Computed values

Cl/Al(100) at a coverage of 3.1 atoms/nm², recoil ejection of AlCl from the surface, kick along the outward normal to the group fragment of 1 Al and 1 Cl as a whole with ligands that it shared with its neighbours, which has 6 Al-Al and 1 Cl-Al bonds to the surface and whose Al lies 3.98 Å below the highest atom, 1.27 nm² cell at 0 K, one trajectory after a recoil of 4.351 eV
functional: r²SCAN molecular dynamics
greatest force pulling the fragment of 1 Al and 1 Cl back: 1.71 eV/Å
rise of the fragment of 1 Al and 1 Cl at the greatest force: 0.98 Å
angle of its flight from the normal (as the fragment of 1 Al and 1 Cl comes clear): 36 degrees
kinetic energy of its lateral motion (as the fragment of 1 Al and 1 Cl comes clear): 0.14 eV
kinetic energy of its rotation and vibration (as the fragment of 1 Al and 1 Cl comes clear): 0.04 eV
kinetic energy of the slab (as the fragment of 1 Al and 1 Cl comes clear): 0.86 eV